Computed values

PET-OMat-S (machine-learned potential) predicts that ordered Mg$_{0.75}$Hg$_{0.25}$Te (P-43m) has a highest zone-centre vibration of the computed cell of 254.3 cm⁻¹ and an energy of mixing from HgTe and MgTe in the F-43m structure of 6.176 meV/atom.

MACE-MPA-0 (machine-learned potential) predicts that Cu$_{3}$Y$_{2}$AlO$_{6}$ (C2/m) has a highest zone-centre vibration of the computed cell of 665.2 cm⁻¹.

hybrid DFT (HSE06) gives Sn$_{4}$AsI$_{2}$Br$_{3}$ (C2/m) a highest zone-centre vibration of the computed cell of 161.7 cm⁻¹ and an energy of mixing from Sn4AsI5 and Sn4AsBr5 in the C2/m structure of 4.339 meV/atom.

rVV10 predicts that SiSe$_{2}$ (P-3m1) has a highest zone-centre vibration of the computed cell of 435.6 cm⁻¹.